First-principles data

freestanding anatase (I41/amd) TiO2 (101) slab with 4 cation layers, uncapped, biaxial strain: +2% by r2SCAN on r2SCAN+rVV10 geometries (remark: not checked against measurements; these methods wrongly put other TiO2 phases below rutile) -> energy relative to the bulk rutile (P42/mnm) phase without strain 198.8 meV per cation, energy of the equally strained crystal that it was cut from relative to the bulk rutile (P42/mnm) phase without strain -23.5 meV per cation